DFT results

crystal & system & theory & remark & isotropic part of the hyperfine interaction with cadmium-111 [MHz] & axial hyperfine parameter b of ¹¹¹Cd (defined by A∥ = a + 2b) [MHz] \\
\hline
monoclinic HfO$_2$ & substitutional Cd impurity at the Hf site, charge -1, spin 1/2, about C1 symmetry, nucleus: Cd with 7 O at 2.15 to 2.46 Å, part of the defect, 2.46 Å from the atom with the most spin & PBEsol on HSE06 geometries & this charge is never the stable one; the isotropic part lacks core polarization & 98.5 & -15.1 \\
cubic diamond (C) & substitutional Cd atom, charge 0, spin 1, about C3v symmetry, nucleus: Cd with 12 C at 1.89 to 2.57 Å, part of the defect, 1.92 Å from the atom with the most spin & DD-PBE0 on HSE06 geometries & the isotropic part lacks core polarization & 335 & 81.6 \\